In4NSbPAs [Cm], +1.5% uniaxial strain along [010], other dimensions held / r2SCAN meta-GGA / energy relative to the unstrained structure: 1.961 meV atom⁻¹ / σ (uniaxial, tension positive): 1.630 GPa
sodium thallium indium bromide (Na2TlInBr4) [P2/m], under uniaxial strain of -1.5% in the [100] direction / N12-SX / theoretical band gap E_g: 3.3 eV